DFT results

O interstitial in amorphous InGaZnO4, site with a peroxide configuration at q = 0, O–Ga = 1.91 Å and O–In = 2.63 Å on one O, O–In = 2.17 and 2.24 Å on the other, EF at the CBM, referenced to ½O2 | DD-PBE0 (remark: a learned potential made the glass; not checked against measurements, and a related check on crystals missed; one site in one model; includes a lasting rearrangement of the glass) | defect formation energy, q = -2: -2.17 eV
CH2 on Ru(10-15) | rev-vdW-DF2 (remark: this method missed its lab check) | formation energy referenced to gas-phase CH4 and H2: 0.35 eV
F interstitial in 2:3:1 (In:Ga:Zn) amorphous In-Ga-Zn oxide, fluoride site at q = -1, bond lengths F–Ga 2.02 Å and F–Zn 2.11 Å, EF at the CBM, referenced to ½F2 | DD-PBE0 (remark: a learned potential made the glass; not checked against measurements; one site in one model) | defect formation energy, q = -1: -3.53 eV
MoHCp(CO)2 adsorbed on Mo(110) | r²SCAN+rVV10//rev-vdW-DF2 (remark: the same calculation in rev-vdW-DF2 missed its lab check; some starts fell apart, so it may be short-lived) | E_form using solid Mo and CH4, H2O and H2 gases as references: 5.30 eV
peroxide O-O dimer (self-trapped holes, defect charge +2) in amorphous In-Zn-O (1:2 In:Zn), localized within a few Å of a VBM O site, initial d(O–Zn) = 1.87, 1.90, 1.92 Å, EF = E_CBM, vs. the pristine film | HSE (remark: a learned potential made the glass; not checked against measurements, and a related check on crystals missed; one site in one model) | defect formation energy, q = +2: 2.46 eV
atomic O adsorbed on Al-terminated θ-CuAl2(001) | r²SCAN+rVV10//rev-vdW-DF2 (remark: the same calculation in rev-vdW-DF2 missed its lab check) | formation energy referenced to gas-phase H2O and H2: -2.21 eV
W(CH2)(CH3)5 adsorbed on Si-terminated tetragonal WSi2(112) | rev-vdW-DF2 (remark: this method missed its lab check; some starts fell apart, so it may be short-lived) | formation energy with W(s), CH4(g) and H2(g) as reference states: 6.12 eV
CH3CNCH adsorbed on Ir(111) | RPBE//rev-vdW-DF2 (remark: the same calculation in rev-vdW-DF2 missed its lab check) | ΔEf (vs. CH4(g), NH3(g), H2(g)): 4.44 eV
CH3N(C)CH2 on Rh(111) | rev-vdW-DF2 (remark: this method missed its lab check) | ΔEf (vs. CH4(g), NH3(g), H2(g)): 2.81 eV
O-vacancy defect near the interface of an amorphous SiO2 film on amorphous InGaZnO4, interface 1, depth 0.8 Å into a-InGaZnO4, CN(Ga) = 1, CN(In) = 1, CN(Si) = 1, Fermi energy at the a-InGaZnO4 VBM, molecular O2 as reference | HISS (remark: one site in one model; not checked against measurements) | formation energy (q = +1): 2.06 eV | formation energy (q = 0): 5.32 eV
CH2CHCH adsorbed on RhSi(011) (MnP type, b < a < c setting) with Si termination | RPBE//rev-vdW-DF2 (remark: the same calculation in rev-vdW-DF2 missed its lab check) | formation energy referenced to gas-phase CH4 and H2: 3.51 eV
cyclic adsorbate cyclo[CH2CH2CHCHCH2CHCHCH] on a Cu(111) slab | rev-vdW-DF2 (remark: this method missed its lab check) | formation energy referenced to gas-phase CH4 and H2: 8.10 eV